Computed values

[r2SCAN with HSE06 band edges] CuAu-ordered GaAs0.5P0.5, V_As: (+1/−1) charge transition level above the VBM = 0.70 eV, (+1/−1) charge transition level below the CBM = 1.20 eV, (−1/−2) charge transition level above the VBM = 1.81 eV, (−1/−2) charge transition level below the CBM = 0.08 eV, (−2/−3) charge transition level above the VBM = 1.85 eV, (−2/−3) charge transition level below the CBM = 0.05 eV
[r2SCAN+rVV10 with HSE06 band edges] Mg3ZnTe4 (P-43m), Zn vacancy: (−1/−2) charge transition level above the VBM = 1.34 eV, (−1/−2) charge transition level below the CBM = 1.48 eV
[HSE] cadmium(II) telluride (CdTe), Na_Cd–Cl_Te center: E_bind (positive = bound) for p-type limit, E_F = E_v = 0.89 eV, E_bind (positive = bound) for E_F = E_v + E_g/2 = 0.89 eV, E_bind (positive = bound) for n-type limit, E_F = E_c = 0.89 eV, E_bind (positive = bound) for neutral defects = 2.41 eV
[HSE] c-boron nitride, Si_B–Be_B center: E_bind (positive = bound) for (Be_B–Si_B)^{0} formed from Be_B^{-1} + Si_B^{+1} = 0.87 eV